Simulation summary

Cd3 S1 Se1 Te1(0 1 0) surface (#9), 3.8 Å thick film | r2SCAN+D4 | surface formation energy 0.3 J/m2
Ag1 Ca2 N1 Rh1 (#123) | BEEF-vdW | V/N 20 Å³ per atom
As5 Ga6 In2 P3 (#1), neutral As_Ga (site 4 of 6), supercell size: 32 atoms | r²SCAN | avg. 1NN radial relaxation around the defect (+ outward, − inward) 0.134 Å | maximum atomic displacement in the host lattice 0.167 Å
Cr2 Mg1 O4 (#63) | PBEsol+DMFT (remark: not the ground state) | largest long-lived d-shell local moment in the paramagnetic state 2.895 μ_B | max. d-shell μ_inst 3.038 μ_B